Computed values

non-crystalline GeS2, reaction S-S + H2 → S-H + H-S of one molecule with one S-S bond, at one 2.06 Å bond picked for a low transition state, for a low product and as typical, with the attacked S bonded to 1 S and 1 Ge, and the leaving S to 1 S and 1 Ge at an angle of 101° to the bond | PBE0-D3(BJ) on r2SCAN+rVV10 geometries (remark: barely checked against measurements; a learned potential made the glass; other bonds change too; probably about 0.2 eV too low, to judge by coupled cluster on molecules) | transition-state energy (relative to the free gas and the empty glass) 2.09 eV | activation barrier (from the molecule's lowest state beside the bond) 2.24 eV
hydrogen-free silicon oxycarbide glass with 9 atomic percent carbon (simulated as Si42C10O64), reaction Si-C + CH3OH → Si-OCH3 + H-C of one molecule with one Si-C bond, reaction at Si having 2 Si–O and 2 Si–C bonds, cleaving a representative 1.95 Å bond to C that is 4-fold coordinated by Si at 96°, 103° and 127° to the cleaved bond | rev-vdW-DF2 on r2SCAN+rVV10 geometries (remark: barely checked against measurements; the glass is a bond-switching model; probably about 0.2 eV too low, to judge by coupled cluster on molecules) | transition-state energy (relative to the free gas and the empty glass) 1.98 eV | activation barrier (from the molecule's lowest state beside the bond) 2.57 eV